Li7 Pb2 (space group No. 164) was studied in DFT (r2SCAN), where its unscreened Drude plasma frequency ħω_p equals 3.76 eV, its smallest eigenvalue of the unscreened plasma frequency tensor equals 2.70 eV, its first (lowest) plasmon energy equals 1.17 eV, its photon-energy span of the clear window above the plasmon equals 0.00 eV, its localized surface plasmon resonance quality factor −ε_1/ε_2 at 633 nm equals 0.47 and its solar absorptance α_s (opaque) equals 50 %.
Within DFT (r2SCAN), Hf1 Mn2 V1 (space group No. 225) is found to have a Hf local moment of -0.31 Bohr magnetons, a V local moment of -2.28 Bohr magnetons and a Mn local moment of 3.07 Bohr magnetons.
Within DFT (r2SCAN), Co1 Si1 Ti1 (space group No. 189) is found to have a bulk resistivity times mean free path along the axis where the product is largest of 219 ×10⁻¹⁶ Ω m².
Within DFT (r2SCAN), Nb1 O8 Te2 Y1 (space group No. 64) is found to have a DOS effective mass m_d* of the conduction band of 6.8 mₑ, a CB effective density of states at 300 K of 4.5e+20 cm⁻³, an energy separation to the next conduction band of 0.00 eV, a valence-band hole effective mass of 2.0 mₑ, a hole density-of-states effective mass of 2.7 mₑ and a hole effective density of states (Nv) at 300 K of 1.1e+20 cm⁻³.
Within DFT (r2SCAN), Ag8 Sr3 Zn3 (space group No. 12) is found to have a Bader partial charge averaged over Sr sites of 1.38 e, a Bader partial charge averaged over Ag sites of -0.50 e and a Bader partial charge averaged over Zn sites of -0.05 e.
Within DFT (r2SCAN), Y3RuPt2In2Sn (space group Amm2) is found to have a 5p-projected local density of states at the Fermi level per eV per tin atom of 0.40.
Within DFT (r2SCAN), Cr4 Mo3 V1 (space group No. 47) is found to have an average Bader volume per V atom of 11.1 Å³, an average Bader volume per Mo atom of 16.2 Å³ and an average Bader volume per Cr atom of 12.0 Å³.
Within DFT (r2SCAN), Ba6AuZn5 (space group Cmmm) is found to have a bulk resistivity times mean free path along the axis where the product is largest of 19.8 ×10⁻¹⁶ Ω m².
Within DFT (r2SCAN), Ag1 As1 Pd2 (space group No. 123) is found to have an ε″ (interband, 0.5 eV) of 66, an ε″ (interband, 0.75 eV) of 43, an ε″ (interband, 1 eV) of 20, an ε″ (interband, 1.25 eV) of 19, an ε″ (interband, 1.5 eV) of 28 and an ε″ (interband, 2 eV) of 18.
Within DFT (r2SCAN), Y6P2TeSe3 (space group C2/m) is found to have a single-crystal elastic constant C46 of -10.3 GPa.
Within DFT (r2SCAN), La3 N1 O2 (space group No. 62) is found to have a volume of 17.5 Å³ per atom.
Er7 Fe1 I12 (space group No. 148) was studied in r2SCAN+rVV10, where its bulk modulus K equals 23 GPa.